DFT results

an O vacancy near the interface of amorphous HfO2 on monolayer WS2, 4.3 Å into the amorphous HfO2 from interface 2, at a site bonded to 4 Hf
functional: HSE06+D3(BJ)
remark: one site in one model; one charge is only metastable; includes a wider rearrangement of the stack; not converged with the cell's size; a lower structure may be missing; this method missed its lab check
E(+2/+1) − Ev, 1L-WS2: 3.01 eV
E_CBM(monolayer WS2) − ε(+2/+1): -0.94 eV
+2/+1 CTL referenced to the VBM of amorphous HfO2: 4.33 eV
(+2/+1) charge transition level below the CBM of amorphous HfO2: 1.23 eV
E(+2/0) − Ev, 1L-WS2: 2.79 eV
E_CBM(monolayer WS2) − ε(+2/0): -0.72 eV